Simulation summary

Crystal	Method	Remark	Segregation energy from the same defect in bulk NiAl (negative if bound) [eV]
migration of the complex of substitutional In and a vacancy on Ni sites along the Σ3 (111) symmetric tilt grain boundary about [1-10] in CsCl-structured NiAl	RPBE	not checked against measurements	-1.66